## FeO₃Rh (P6₃/mmc, #194)
HSE06 results
energy of formation: -1.3 eV per atom

## Pt2ZnGa (I4/mmm)
r2SCAN results
energy of formation: -0.6 eV per atom

## Li₂MnN₂ (Ibam, #72)
r2SCAN results
energy of formation: -0.6 eV per atom

## Cu2GeO5 (R-3m)
r2SCAN results
energy of formation: -0.9 eV per atom